Calculated properties

When H adatom overlayer on Ir(100) (in-plane cell area 1.19 nm²) is calculated with harmonic free energies on optB88-vdW//rev-vdW-DF2 (remark: rough, and ignores reactions), the equilibrium coverage (200 °C, under 10 Pa of H2) is 13.4 per nm², the equilibrium coverage (300 °C, under 10 Pa of H2) is 13.4 per nm² and the equilibrium coverage (400 °C, under 10 Pa of H2) is 0.0 per nm².